DFT results

Compound	Symmetry	Case	experiment	Functional	Remark	Result
tetragonal FeNi	P4/nmm	+1% biaxial strain in the (110) plane	unstrained FeNi (tetrataenite, P4/mmm): density = 8.275 g/cm³ (calculated from cell)	DFT (PBE)	-	a-axis lattice constant 2.490 Å; c 7.345 Å; ρ 8.358 g/cc; average nearest-neighbor distance ⟨dNN⟩ 2.490 Å; shortest Fe–neighbor distance in the first coordination shell 2.490 Å; first-shell Fe bond distance (max.) 2.630 Å
trigonal AlAsIn₂P₂	P3m1	-	-	GFN1-xTB (tight binding)	without LO-TO splitting	highest optical phonon frequency at Γ 409 cm⁻¹